Calculated properties

When a (10-10) surface slab of MoP (molybdenum phosphide) (around 14 Å in thickness) is calculated with DFT-PBEsol, the electron work function is 4.84 eV.
We ran DFT-r2SCAN on antimony substituting for tellurium (next to 2 Cd and 4 Pb) in Cd1 Pb4 Te5 [I4/m] (1 in every 20 substituted) and found that its length of lattice vector a is 10.14 Å, its c-axis length is 6.490 Å, its average distance from the dopant site to its 6 nearest neighbors is 3.095 Å and its lattice volume change on a per-atom basis is -0.417 %.
When manganese substituting for copper in β-CuPd (1 in every 16 substituted) is calculated with MACE-MPA-0 (machine-learned potential), the substitution energy E_sub is -0.61 eV.
When the (100) surface of TiAl2 [Cmmm] (9.8 Å film) is calculated with DFT-r2SCAN, the average DOS within approximately ±0.2 eV of the Fermi level is 0.585 states/eV per atom.
We ran DFT-PBE on the (110) surface of Pd5 Ti3 [P4/mmm] (film thickness 11.7 Å) and found that its average DOS within approximately ±0.2 eV of the Fermi level is 0.858 states/eV per atom.
When ordered Ga0.5Al0.5Sb [R3m] is calculated with DFT (LDA), the ΔE_f is -0.12 eV per atom.
When Fe6 Ge1 Si5 Zr1 [P-6m2] is calculated with DFT (LDA) (remark: not the ground state; doubtful: it includes the strain energy of another functional's geometry), the energy relative to the composition-weighted average of ZrFe6Ge6 and ZrFe6Si6 in their P6/mmm forms is 8.015 meV/atom.
We ran DFT-PBEsol on the (100) surface of In1 N6 Sc5 [C2/m] (film thickness 14.3 Å) and found that its ionization potential is 3.48 eV.
When the (001) surface of Au1 Ni2 Sn1 [Cmcm] (film thickness 6.4 Å) is calculated with MACE-MPA-0 (machine-learned potential), the surface energy is 1.03 J m⁻².
When the (11-20) surface of Li4NCl [R-3m] (7.2 Å film) is calculated with DFT-r2SCAN (remark: doubtful: it includes the strain energy of another functional's geometry), the surface energy is 0.61 J m⁻².
We ran DFT-PBEsol on the (110) surface of BaCaSi4 [C2221] (19.5 Å film) and found that its surface energy is 0.76 J m⁻².
We ran DFT (LDA) on titanium substituting for tungsten (site 2 of 2) in ordered W0.5Mo0.5N [P3m1] (1 in every 8 substituted) (remark: doubtful: it includes the strain energy of another functional's geometry) and found that its substitution energy E_sub is -2.96 eV.
We ran DFT-PBE on PbC2O4 (lead oxalate) [P-1] and found that its computed energy band gap is 2.69 eV.
We ran DFT (LDA) on the (11-20) surface of w-boron nitride [P6_3mc] (film thickness 7.7 Å) (remark: doubtful: it includes the strain energy of another functional's geometry) and found that its surface energy is 2.74 J m⁻².
We ran DFT-HSE06 on the (10-10) surface of wurtzite mercury selenide (film thickness 15.1 Å) and found that its conduction band minimum below the vacuum level is 4.94 eV.
We ran DFT-HSE06 on Mg8S3Se5 [R3m] and found that its computed largest E_g near the Fermi energy is 3.688 eV and its computed ε(lowest unoccupied) − ε(highest occupied) is 3.688 eV.
When melilite-type La2Si3N4O3 is calculated with MACE-MPA-0 (machine-learned potential), the elastic stiffness constant C44 is 70.81 GPa, the ν_H is 0.280, the longitudinal wave velocity of the polycrystalline aggregate is 7.352 km/s, the speed of sound (shear waves, polycrystal) is 4.061 km/s and the Debye temperature (elastic) is 571.9 K.
When a neutral C interstitial in NbMoAlC [P-6m2] (32-atom cell) is calculated with DFT-PBE, the maximum host-atom displacement is 0.191 Å.
We ran DFT-PBE on the (10-10) surface of MoN (molybdenum mononitride) [P6_3/mmc] (film thickness 12.4 Å) and found that its electron work function is 4.76 eV. Measurements on MoN (phase not stated) find a work function of 5.33 eV (capacitor top electrode material).
We ran DFT-PBEsol on Si4GeC3 [P-43m] and found that its energy relative to the composition-weighted average of SiC and SiGe in their F-43m forms is 396.8 meV/atom.
We ran DFT-PBE on the (001) surface of rock-salt sodium hydride (film thickness 21.6 Å) and found that its conduction band minimum below the vacuum level is 0.94 eV.
We ran PBE+D3(BJ) on Ti2SeS2Te [P3m1] and found that its volume is 20.8 A^3/atom.
When a neutral nickel-on-rhodium antisite defect in Al10 Ni3 Rh2 [P4/mmm] (30-atom supercell, elemental reference states) is calculated with SevenNet-l3i5 (machine-learned potential), the E_form is 1.01 eV.
When the (001) surface of AuCuSn2 [Pnnm] (4.4 Å film) is calculated with optB88-vdW (remark: doubtful: it includes the strain energy of another functional's geometry), the surface energy is 0.79 J m⁻².
We ran DFT-r2SCAN on the (10-10) surface of SnC (tin carbide) [P6_3mc] (film thickness: 12.3 Å, termination: H) and found that its conduction band minimum below the vacuum level is 2.80 eV.
When SiGeC2O8 [P1] is calculated with DFT-PBEsol, the mean nearest-neighbour (NN) distance of germanium for a coordination number of 4 is 1.762 Å.
When the (11-20) surface of ordered In0.75Ga0.25N [R3m] (film thickness 8.6 Å) is calculated with r²SCAN+D4, the conduction band minimum below the vacuum level is 4.66 eV.
We ran DFT-PBEsol on a (110) surface slab of InN (indium nitride) (~8 Å thick, outermost In replaced by Sc) and found that its ionization potential is 3.65 eV.
We ran SCAN on a neutral vacant germanium site in C1 Ge3 Si4 [P-43m] (periodic cell with 32 atoms) and found that its average DOS within approximately ±0.4 eV of the Fermi level is 0.218 states/eV per atom.
We ran DFT-r2SCAN on the (100) surface of Ru2CoCuAl2 [Cmmm] (4.1 Å film) (remark: doubtful: it includes the strain energy of another functional's geometry) and found that its surface energy is 2.20 J m⁻².
We ran DFT-PBE on the (100) surface of NbPSe [Immm] (8.6 Å film) (remark: doubtful: it includes the strain energy of another functional's geometry) and found that its surface energy is 1.17 J m⁻².
When the (001) surface of NaCl-type hafnium carbide (film thickness 11.5 Å) is calculated with DFT-PBEsol, the surface energy is 1.98 J m⁻². Experimentally, HfC (phase not stated) has a mean surface energy of 1.825 J/m² (1773 K, multiphase equilibrium).